Simulation summary

HSE06 predicts that Ca2SiTeSe3 (Amm2) has a calculated energy band gap of 0.4 eV.